Computed values

Task: estimate the PBEsol+U result for the (001) facet of scheelite-type ScVO4 [I41/a] (5.3-Å-thick slab).
Answer: surface energy 0.6 J/m²

Task: estimate the PBEsol result for ordered Ba0.5Sr1.5SnO4 [Amm2] (remark: doubtful).
Answer: hole eff. mass (directional harmonic avg.) 1.387 m₀

Q: What does HSE06 give for the (10-10) facet of Ca2PbBr6 [P-31m] (12.6-Å-thick slab)?
A: The valence band maximum below the vacuum level is 7.1 eV.

Task: estimate the PBEsol result for the (100) surface of ThCl4 [I41/a] (9.7 Å film).
Answer: valence band maximum below the vacuum level 8.2 eV

Q: What does TM give for In3Au2Sb2P3 [Cm]?
A: The calculated E_gap is 0.0 eV.

Q: What does HSE06 give for Nb4AlC2As [P-6m2]?
A: The calculated E_gap is 0.0 eV.

Q: What does SevenNet-0 (machine-learned potential) give for LaBiO4 [I41/a]?
A: The elastic stiffness constant C11 is 155.2 GPa, the elastic stiffness constant C12 is 104.2 GPa, the elastic stiffness constant C13 is 62.74 GPa, the elastic stiffness constant C33 is 126.2 GPa and the elastic stiffness constant C44 is 10.99 GPa.

Experiment gives Fe3Al (ordered bcc, Fm-3m) an ordered moment of 2.14 μB (for Fe, Fe site with eight Fe neighbours).
Task: estimate the HISS result for Fe3Al [I4/mmm].
Answer: maximum local spin moment 3.012 Bohr magnetons

Q: What does HSE06 give for the (11-20) facet of ordered Cd0.25Hg0.5Zn0.25S [P3m1] (6.1-Å-thick slab)?
A: The average nearest-neighbour interatomic distance is 2.412 angstrom, the extent of the slab's atomic coordinates along the surface normal is 4.518 angstrom and the shortest interatomic distance is 2.268 angstrom.

Task: estimate the PBEsol result for TiNiAl5 [P4/mmm].
Answer: near-Fermi-level density of states (DOS, window half-width ≈ 0.4 eV) 0.485 states/eV per atom

Q: What does PBEsol give for a Fe_Sn center in chalcopyrite ZnSnSb2 (1/8 substitution) (remark: doubtful: the moment doesn't fit the electron count, so bands are partly filled on this k-mesh)?
A: The M_tot per cell is 3.029 Bohr magnetons and the maximum local spin moment is 2.565 Bohr magnetons.

Task: estimate the HSE12 result for the (100) facet of ordered Sn0.8Ge0.2Te [I4] (4.9-Å-thick slab) (remark: doubtful: the k-mesh, or the interpolation on it, may be too coarse).
Answer: valence band maximum below the vacuum level 4.7 eV

Task: estimate the PET-OMat-S (machine-learned potential) result for Zr2Pd2Au [Cmcm] (remark: without LO-TO splitting).
Answer: highest Γ-point phonon frequency 194 cm^-1

Q: What does HSE06 give for a neutral V_Cd center (site 2 of 2) in MgCd2Zn3O6 [Pm] (supercell size: 24 atoms)?
A: The calculated widest DOS gap near the Fermi level E_F is 0.825 eV, the calculated ε(lowest unoccupied) − ε(highest occupied) is 0.596 eV, the M_tot per cell is 2 Bohr magnetons and the maximum local spin moment is 0.700 Bohr magnetons.

Q: What does vdW-DF3-opt1 give for NbIr2Cu [I4/mmm]?
A: The near-Fermi-level density of states (DOS, window half-width ≈ 0.2 eV) is 0.569 states/eV per atom and the ⟨v_F⟩ is 5.062 10⁵ m/s.

Task: estimate the PBEsol result for the (110) facet of Ir4Co [I4/m] (8.4-Å-thick slab).
Answer: net magnetization 0.3 Bohr magnetons per atom

Task: estimate the rev-vdW-DF2 result for the (110) surface of Mg3ZnAl [C2/m] (8.3 Å film).
Answer: work function Φ 3.7 eV

Task: estimate the r2SCAN result for the (110) facet of ScZrRuFe [F-43m] (8.9-Å-thick slab) (remark: doubtful).
Answer: work function Φ 4.1 eV

Task: estimate the PBEsol result for the (11-20) facet of Mo2Ru3Ni [P3m1] (4.1-Å-thick slab).
Answer: work function Φ 4.3 eV

Task: estimate the r2SCAN result for the (100) facet of ZrMoSi [Pnma] (10.4-Å-thick slab).
Answer: near-Fermi-level density of states (DOS, window half-width ≈ 0.2 eV) 0.643 states/eV per atom

Task: estimate the TM result for the (010) facet of Co4Ni [Immm] (3.5-Å-thick slab) (remark: doubtful: it includes the strain energy of another functional's geometry).
Answer: surface energy 3.0 J/m²

Q: What does r²SCAN+SOC give for a Sb_Ge center in Pt3Ge2Si2 [P-1] (1/10 substitution) (remark: doubtful: it includes the strain energy of another functional's geometry)?
A: The ΔE_sub is 0.4 eV.

Task: estimate the r2SCAN result for vanadium substituting for scandium (next to 4 As and 2 S) in Sc4As3S [Cmmm] (1/16 substitution).
Answer: near-Fermi-level density of states (DOS, window half-width ≈ 0.4 eV) 0.236 states/eV per atom, spin polarization near E_F 0.09 %, M_tot per cell 2.44 Bohr magnetons and maximum local spin moment 2.460 Bohr magnetons

Task: estimate the HISS result for a nanosheet of GaS2 [P-1] (1-layer-thick film).
Answer: calculated direct gap E_g,dir 2.767 eV and hole eff. mass (directional harmonic avg.) 2.119 m₀